DFT results

The band of the bend of SH bonded to Hf (one mode per cell) at the reacting site after the step O-HfI3* + H2S → O-HfI2(SH)* + HI (earlier: HfI4 binds at O-H and loses I as HI) on α-cristobalite SiO2(101) surface with 4.9 single silanol groups per nm² (A_cell = 1.6 nm²) was studied in r2SCAN+rVV10 (remark: such values missed their lab check in r2SCAN+rVV10; the product may have lower forms), where its harmonic frequency equals 616 1/cm and its harmonic wavenumber with deuterium substituted for hydrogen equals 447 1/cm.
Within rev-vdW-DF2, the band of the Co-C stretch of CH bonded to two C and Co (one mode per cell) at the reacting site after the step CoCp(CO)2 → Co(C5H5)(CO)* + CO* on bare Mo(110) (1.1 nm² cell) (remark: such values missed their lab check in r2SCAN+rVV10; the product may have lower forms) is found to have a harmonic frequency of 344 1/cm.
Within PBEsol at r2SCAN's lattice, a pair made of B at the Ga position and Mg at the Ga position in GaAs (charge -1, Cs symmetry, local vibrational mode: the 3rd highest of 6) is found to have a harmonic wavenumber for a supercell of 64 lattice sites with single-k-point sampling of 468 1/cm.
The band of the bend of OH bonded to Ga (mixed with the bend of OH bonded to two Zn; one mode per cell) at the reacting site before the step O-AlCl2* + H2O → O-AlCl(OH)* + HCl (earlier: AlCl3 monomer binds at O-H and loses Cl as HCl) on a-InGaZnO4 surface at a coverage of 6.9 OH/nm² (A_cell = 1.2 nm²) was studied in DFT (PBEsol) (remark: such values missed their lab check in r2SCAN+rVV10; one small patch, and a learned potential made the glass), where its harmonic frequency equals 813 1/cm.
The band of the bend of CH bonded to two C and Hf (mixed with the C-C stretch of CH bonded to two C and Hf; the 4th highest in wavenumber of 6 such; 2 modes per cell) at the reacting site after the step HfCp(NMe2)3 → Hf(C5H5)(NMe2)2* + NMe2* on bare Si(100), with buckled dimers (p(2×2)) (1.2 nm² cell) was studied in DFT (PBEsol) (remark: the product may have lower forms), where its intensity-weighted average harmonic wavenumber equals 1004 1/cm.
The band of the umbrella of CH3 bonded to three Ru (one mode per cell) at the reacting site after the step SiMe3* → SiMe2* + Me* (earlier: SiMe3(NMe2) dissociates at its bond to NMe2) on clean Ru(0001) (A_cell = 1.0 nm²) was studied in rev-vdW-DF2 (remark: such values missed their lab check in r2SCAN+rVV10; the product may have lower forms), where its harmonic frequency equals 1146 1/cm.
The band of the Hf-N stretch of NH bonded to Al and Hf (one mode per cell) at the reacting site after the step N-H* + N-Hf(NH2)3* → (N)2Hf(NH2)2* + NH3 (earlier: HfCl4 binds at N-H and loses Cl as HCl, then NH3 replaces the grafted group's Cl with NH2, releasing HCl (three times)) on AlN(10-10) with all Al on-top sites singly occupied by NH2 and all N on-top sites by H (A_cell = 0.9 nm²) was studied in r2SCAN+rVV10 (remark: the product may have lower forms; less sure, as it couples to atoms that were held), where its harmonic frequency equals 573 1/cm.
The band of the antisymmetric Ti-Cl stretch of Cl bonded to Hf and Ti (mixed with the antisymmetric Hf-O stretch of OH bonded to two Hf; one mode per cell) at the reacting site after the step O-H* + TiCl4 → O-TiCl3* + HCl on (-111) facet of monoclinic HfO2 hydroxylated to 2.3 terminal and 2.3 bridging OH sites per nm² (A_cell = 1.3 nm²) was studied in r2SCAN+rVV10 (remark: such values missed their lab check in r2SCAN+rVV10; the product may have lower forms; less sure, as it couples to atoms that were held), where its harmonic frequency equals 402 1/cm and its harmonic wavenumber with deuterium substituted for hydrogen equals 402 1/cm.
A pair made of Al at the Ga position and a Ga vacancy in GaN (charge -1, C1 symmetry, local vibrational mode: the 3rd highest of 5, in a phonon gap) was studied in HSE06 at r2SCAN's lattice (remark: its lab check passed, but had no case like this), where its harmonic vibrational frequency equals 406 1/cm.
Within DFT (PBEsol), the band of the N-H stretch of weakly hydrogen-bonded NH bonded to two Si (3 modes per cell) at the reacting site before the step N-H* + HfBr4 → N-HfBr3* + HBr on β-Si3N4(0001) functionalized with NH2 at 6.0/nm² and NH at 6.0/nm² (A_cell = 1.5 nm²) (remark: such values missed their lab check in r2SCAN+rVV10) is found to have an intensity-weighted average harmonic wavenumber of 3161 1/cm.
Within r2SCAN+rVV10, the band of the wag of CH2 bonded to C and Ru (2 modes per cell) at the reacting site after the step Ru(dmbd)(CO)3 → Ru(dmbd)(CO)2* + CO* (dmbd = 2,3-dimethylbutadiene) on clean Al(111) (A_cell = 1.1 nm²) (remark: such values missed their lab check in r2SCAN+rVV10; the product may have lower forms) is found to have an intensity-weighted average harmonic wavenumber of 959 1/cm and a harmonic wavenumber with deuterium substituted for hydrogen of 740 1/cm.
A pair made of C at the O position and Ga at the Hf position in ordered Hf0.5Zr0.5O2 [#7] (polar orthorhombic phase, Hf and Zr in alternate (001) planes, charge +3, at a 3-fold site of O, C1 symmetry, local vibrational mode: the 3rd highest of 4) was studied in HSE06 at r2SCAN's lattice (remark: its lab check passed, but had no case like this; the structure may be metastable in r2SCAN), where its harmonic vibrational frequency equals 948 1/cm.